We ran DD-r²SCAN on the V_O–Hf_Al complex in rhombohedral LAO (ground-state structure at each charge state q) (remark: rough, as the host's stress is far from linear; not checked against measurements) and found that its defect relaxation volume for q = 0 is 12.6 Å3.

When a Ta atom (bonded to 5 N, and to N of the surface) of intact adsorbed Ta(NMe2)5 on clean β-Si3N4(0001) surface (surface coverage 0.67 nm⁻²) is calculated with r²SCAN on r²SCAN+rVV10 geometries (remark: the surface is metastable, as it has a lower form; at best metastable, as a reacted form is lower), the initial-state Bader charge of Ta (no core hole) is 2.57 e.

We ran PBEsol ΔSCF on r²SCAN geometries on the Re_W–P_Se complex in 2H-tungsten diselenide (2H polytype, at the measured lattice, charge 0, atom: P with 1 Re at 2.42 Å and 2 W at 2.43 Å, part of the defect) (remark: such values missed their lab check, which had only other elements) and found that its ΔE_B(P 2p) relative to P_Se (q = -1) is 0.62 eV.

When a C atom (in C5H7O2; bonded to O and 2 C; one of 2 alike) of reacted acetylacetone (enol) (split into C5H7O2 (on In) and H (on O)) on hydroxylated bixbyite In2O3(111), with 3.4 bridging OH per nm² (coverage 0.56 per nm²) is calculated with HSE06 ΔSCF on r²SCAN+rVV10 geometries (remark: not checked against measurements; other products may be lower; less sure, as electrons probably drifted into a level that the hole pulls down), the core-level C 1s binding-energy shift relative to C bonded to O and 2 C in gaseous Hacac, C-O 1.25 Å, C-C 1.43 to 1.50 Å is -1.45 eV.

When the aqueous cleavage of the Ti-O bond of Ti(OH)2F-OTi(OH)3 (a cluster model of TiO2) by H3PO4 (3 further explicit waters, etchant at 1 mol/L, a path on which the metal first binds the new group) is calculated with ωB97M-V/C-PCM//B3LYP-D4 (remark: this method missed its lab check; includes the metal's uptake of water; the metal may hold too few waters; forms with a further bridge, which can be much lower, were left out), the relative Gibbs energy of the pre-reactive complex (25 °C, separated reactants as zero) is -42.9 kJ mol⁻¹, the free energy of the Ti–O bond-forming transition state TS1 relative to the isolated reactants at 25 °C is -24.6 kJ mol⁻¹, the ΔG(INT1) at 25 °C relative to separated reactants (scissile bond intact, incoming non-water ligand coordinated to the metal) is -67.7 kJ mol⁻¹, the Gibbs free energy change from the isolated reactants to the second transition state (involving 2 H transfers) at 25 °C is -4.5 kJ mol⁻¹, the ΔG(IM2) relative to isolated reactants (bond unbroken, new metal-bound group other than H₂O, T = 25 °C) is -48.1 kJ mol⁻¹ and the Gibbs free energy change from the separated reactants to the product complex at 25 °C is -19.3 kJ mol⁻¹.

We ran DD-PBE0 on V_O in amorphous In-Zn-O (In:Zn = 1:3 at. ratio) (structure 1, 153 atoms per cell, E_F = E_C, μ = ½E(O2)) (remark: a learned potential made the glass; not checked against measurements) and found that its minimum formation energy among the sites for charge +2 is 2.16 eV.

We ran ωB97M-V/SMD//B3LYP-D4 on the first reaction intermediate in the H3O⁺-assisted hydrolytic scission of the Ge–O linkage of Ge(OH)3–OGe(OH)3 (modelling GeO2) in water (2 further explicit waters, etchant at 1 mol/L, associative path; at this point: adduct) and found that its Wiberg bond order between the central Ge and the leaving O is 0.71, its IAO partial charge of the central Ge is 1.75 e and its charge of the departing O atom in the intrinsic atomic orbital basis is -0.93 e.

When Mg_B in c-boron nitride (charge state +1, S = 1, approximately C_3v symmetry) is calculated with PBEsol on HSE06 geometries (remark: probably depends on the cell's size), the total spin population on the B atoms is 0.09 electrons, the total spin population on the Mg atoms is 0.04 electrons and the total spin population on the N atoms is 1.88 electrons.